r²SCAN+rVV10 gives methoxo(methyl)bis(methylcyclopentadienyl)hafnium adsorbed on (0001)-oriented Ru with a (2×2) superstructure of hcp-bound O (one O per four surface Ru atoms) (1.01 nm² cell) (remark: not checked against measurements; crowded by its periodic images) a ΔE_ads for the molecularly adsorbed state (negative = stable) of -1.92 eV.
optB88-vdW//r²SCAN+rVV10 gives MoO2Cl2 adsorbed on a full inhibitor layer of aniline (bound by aniline → C6H6N* + ½ H2; 3.5 per nm²) on W(110), with half a layer of O in threefold hollows (2×1) (1.70 nm² cell) (remark: not checked against measurements) a ΔE_ads for the molecularly adsorbed state (negative = stable) of -0.46 eV.
HSE06-D3(BJ)//r²SCAN+rVV10 predicts that tetrakis(dimethylamido)hafnium adsorbed on a full inhibitor layer of FC6H4NH2 (bound by FC6H4NH2 + OH* → C6H5NF* + H2O; 3.3 per nm²), less one molecule per cell, on amorphous HfO₂ with 6.7 OH/nm² (1.19 nm² cell) (remark: not checked against measurements; one patch of a glass that a learned potential made) has a ΔE_ads for the molecularly adsorbed state (negative = stable) of -1.31 eV.
optB88-vdW//r²SCAN+rVV10 predicts that MoCl5 adsorbed on hydroxylated hexagonal La₂O₃(0001) (10.0 OH/nm²) (1.20 nm² cell) (remark: not checked against measurements; includes a rearrangement of the surface; the slab has a lower form; the surface has many forms, and lower ones may exist) has a ΔE_ads for the molecularly adsorbed state (negative = stable) of -4.21 eV.
optB88-vdW//r²SCAN+rVV10 predicts that Mo(CO)6 adsorbed on a full inhibitor layer of ethanol (bound by EtOH → C2H5O* + ½ H2; 6.7 per nm²) on clean TiN(100) (1.78 nm² cell) (remark: not checked against measurements; its electronic state is in doubt) has a ΔE_ads for the molecularly adsorbed state (negative = stable) of -0.44 eV.
ωB97M-V//r²SCAN+rVV10 predicts that bis(ethylcyclopentadienyl)ruthenium adsorbed on a full inhibitor layer of octylphosphonic acid (bound by OctPO3H2 + OH* → PC8H18O3* + H2O; 4.1 per nm²) on amorphous SiO2 with 4.1 OH per nm² (1.45 nm² cell) (remark: not checked against measurements; one patch of a glass that a learned potential made; the slab has a lower form) has a ΔE_ads for the molecularly adsorbed state (negative = stable) of -0.72 eV.
RPBE//r²SCAN+rVV10 predicts that tetrakis(ethylmethylamido)hafnium adsorbed on bare NiAl(110) (0.92 nm² cell) (remark: not checked against measurements; crowded by its periodic images) has a ΔE_ads for the molecularly adsorbed state (negative = stable) of 1.08 eV.
ωB97M-V//r²SCAN+rVV10 predicts that HfCl4 adsorbed on a full inhibitor layer of (dimethylamino)trimethylsilane (bound by SiMe3(NMe2) + H* → SiC3H9* + C2H7N; 3.4 per nm²) on (2×1)-reconstructed Si(100) with each dimer capped by one OH and one H (OH groups all on the same side of the row) (1.18 nm² cell) (remark: not checked against measurements) has a ΔE_ads for the molecularly adsorbed state (negative = stable) of -0.35 eV.
r²SCAN+rVV10 predicts that bis(ethylcyclopentadienyl)ruthenium adsorbed on a full inhibitor layer of butanoic acid (bound by nPrCOOH → C4H7O2* + ½ H2; 6.1 per nm²) on bare copper(111) (1.48 nm² cell) (remark: not checked against measurements) has a ΔE_ads for the molecularly adsorbed state (negative = stable) of -0.52 eV.
RPBE//r²SCAN+rVV10 gives (1,3-cyclohexadiene)(p-cymene)ruthenium adsorbed on bare cobalt(0001) (1.47 nm² cell) (remark: not checked against measurements; a lower, reacted state exists) a ΔE_ads for the molecularly adsorbed state (negative = stable) of 1.06 eV.
optB88-vdW//r²SCAN+rVV10 predicts that tricarbonyl(trimethylenemethane)ruthenium adsorbed on a full inhibitor layer of pinacolborane (bound by HBpin + H* → BC6H12O2* + H2; 1.7 per nm²), less one molecule per cell, on a-Si₃N₄ surface bearing 4.3 NH₂ groups and 4.3 NH groups per nm² (1.16 nm² cell) (remark: not checked against measurements; one patch of a glass that a learned potential made; the slab has a lower form) has a ΔE_ads for the molecularly adsorbed state (negative = stable) of -0.97 eV.
optB88-vdW//r²SCAN+rVV10 predicts that tricarbonyl(2,3-dimethylbutadiene)ruthenium adsorbed on bare cubic TaN(100), distorted (1.54 nm² cell) (remark: not checked against measurements; a structure isn't fully relaxed; includes a rearrangement of the surface; its electronic state is in doubt; the adsorbed molecule has a nearly broken bond; the ideal slab's distortion is peculiar to this cell) has a ΔE_ads for the molecularly adsorbed state (negative = stable) of -3.02 eV.
r²SCAN+rVV10 predicts that MoO2Cl2 adsorbed on a full inhibitor layer of trimethoxy(phenyl)silane (bound by SiPh(OMe)3 + H* → SiC8H11O2* + CH4O; 1.8 per nm²), less one molecule per cell, on amorphous Al₂O₃ with 7.2 OH/nm² (1.11 nm² cell) (remark: not checked against measurements; includes a rearrangement of the surface; one patch of a glass that a learned potential made; the slab has a lower form) has a ΔE_ads for the molecularly adsorbed state (negative = stable) of -1.41 eV.